DFT results

1. Sc₂Ba₂O₅ (Ima2): PBE0 computed min. direct gap 5.03 eV, computed band gap with SOC 5.02 eV, theoretical density 5.06 g/cm³, decomposition energy ΔE_d (compound minus competing phases) 24 meV/atom
2. Dy2O3 (R-3m): HSE06 (remark: 4f levels left out) computed min. direct gap 4.60 eV; vs experiment: Dy2O3 (Ia-3): band gap = 4.8 eV
3. Mg₂Cs₂SiSe (Pmma): HSE06 computed min. direct gap 1.20 eV, computed band gap with SOC 1.05 eV
4. tetragonal silver gallium sulfide: HSE06+D3 computed min. direct gap 2.36 eV, computed band gap with SOC 2.35 eV, theoretical density 4.81 g/cm³, decomposition energy ΔE_d (compound minus competing phases) -72 meV/atom; vs experiment: band gap = 2.7 eV (chalcopyrite, 298 K), band gap = 2.7 eV, density = 4.72 g/cm³ (chalcopyrite, X-ray)
5. AlLi₂F₅ (Cmcm): HSE06 computed min. direct gap 10.03 eV
6. KTaMoO6 (P2): HSE06 computed min. direct gap 3.50 eV, computed band gap with SOC 3.28 eV, theoretical density 5.65 g/cm³, decomposition energy ΔE_d (compound minus competing phases) 33 meV/atom
7. Pb₄O₃Br₂ (Pbam): HSE06+D3 computed min. direct gap 2.57 eV, computed band gap with SOC 2.51 eV, theoretical density 8.06 g/cm³, decomposition energy ΔE_d (compound minus competing phases) 58 meV/atom
8. BiLi₇Te₂ (I4/mmm): r2SCANh computed min. direct gap 2.43 eV, computed band gap with SOC 1.53 eV, theoretical density 4.01 g/cm³, decomposition energy ΔE_d (compound minus competing phases) 18 meV/atom